First-principles data

| formula | space group | theory | density [g/cm³] | energy above competing phases [meV/atom] | cohesive energy [eV/atom] | states at Fermi level [per eV per atom] |
|---|---|---|---|---|---|---|
| Co8Ga7Ge5 | #1 | r²SCAN | 8.17 | 100 | 3.91 | 0.24 |